First-principles data

Q: What does DFT (PBEsol) give for monoclinic Be2Hg8Se6TeS3 (space group C2, #5)?
A: The energy of mixing from BeHg4Se3Te2 and BeHg4Se3S2 in the Imm2 structure is 6.328 meV/atom.

Task: estimate the HSE06 hybrid DFT result for monoclinic BeHg4Se3TeS (space group C2, #5) (remark: doubtful: it includes the strain energy of another functional's geometry).
Answer: energy of mixing from BeHg4Se3Te2 and BeHg4Se3S2 in the Imm2 structure -0.223 meV/atom

Task: estimate the OFR2 result for monoclinic Be2Hg8Se6Te3S (space group C2, #5) (remark: doubtful: it includes the strain energy of another functional's geometry).
Answer: energy of mixing from BeHg4Se3Te2 and BeHg4Se3S2 in the Imm2 structure 7.690 meV/atom